Simulation summary

Task: estimate the ωB97M-V//ωB97X-D3(BJ) result for gaseous Ru(MeCp)(dmpd) (name: (2,4-dimethylpentadienyl)(methylcyclopentadienyl)ruthenium) (remark: the ion is at best metastable).
Answer: contribution of ruthenium 4d atomic orbitals to the molecular orbital holding the excess electron in the rearranged anion 49 %, contribution of carbon 2p atomic orbitals to the molecular orbital holding the excess electron in the rearranged anion 38 %, contribution of ruthenium 5s atomic orbitals to the molecular orbital holding the excess electron in the rearranged anion 6 % and root-mean-square radius of the orbital occupied by the excess electron in the rearranged anion 2.0 Å

Task: estimate the ωB97M-V//ωB97X-D3(BJ) result for gaseous Ru(allyl)I(CO)3 (name: (allyl)tricarbonyliodoruthenium).
Answer: contribution of ruthenium 4d atomic orbitals to the molecular orbital holding the excess electron in the rearranged anion 40 %, contribution of carbon 2p atomic orbitals to the molecular orbital holding the excess electron in the rearranged anion 24 %, contribution of carbon 2s atomic orbitals to the molecular orbital holding the excess electron in the rearranged anion 12 %, contribution of iodine 5p atomic orbitals to the molecular orbital holding the excess electron in the rearranged anion 8 %, contribution of oxygen 2p atomic orbitals to the molecular orbital holding the excess electron in the rearranged anion 8 % and fraction of the rearranged anion's excess-electron orbital lying outside the occupied free-atom shells 7 %

Q: What does ωB97M-V//ωB97X-D3(BJ) give for gaseous Ru(Me-amd)2(CO) (name: carbonylbis(N,N'-dimethylacetamidinato)ruthenium)?
A: The contribution of ruthenium 4d atomic orbitals to the molecular orbital holding the excess electron in the rearranged anion is 78 %, the contribution of ruthenium 5s atomic orbitals to the molecular orbital holding the excess electron in the rearranged anion is 17 % and the root-mean-square radius of the orbital occupied by the excess electron in the rearranged anion is 1.4 Å.